Calculated properties

cubic Cu₂Ag₆Zn₃Si₂ (#217); r2SCAN, Reuss's bound at 300 K; Reuss bulk modulus KR at 300 K (r2SCAN) 98.8 GPa
thortveitite (Sc2Si2O7) (C2/m); r2SCAN, Reuss's bound at 300 K; Reuss bulk modulus KR at 300 K (r2SCAN) 167.4 GPa
hexagonal SrBe₄ZrO₇ (#186); r2SCAN, Reuss's bound at 300 K; Reuss bulk modulus KR at 300 K (r2SCAN) 186.3 GPa
Sc2NiOs3 (R-3m); r2SCAN, Reuss's bound at 300 K; Reuss bulk modulus KR at 300 K (r2SCAN) 214.7 GPa
Cu3Mg2SbO6 (R-3c); r2SCAN, Reuss's bound at 300 K; Reuss bulk modulus KR at 300 K (r2SCAN) 115.7 GPa
rhombohedral YRh(BO₃)₂ (#148); r2SCAN, Reuss's bound at 300 K; Reuss bulk modulus KR at 300 K (r2SCAN) 168.4 GPa
hexagonal LaSbSiO₆ (#182); r2SCAN, Reuss's bound at 300 K; Reuss bulk modulus KR at 300 K (r2SCAN) 156.1 GPa
Al16Sb15Te (I-43m); r2SCAN, Reuss's bound at 300 K; Reuss bulk modulus KR at 300 K (r2SCAN) 50.9 GPa